Calculated properties

formula; space group; theory; average volume per atom [Å³ per atom]
orthorhombic ZrHf2Si2; Cmmm; r2SCAN meta-GGA; 18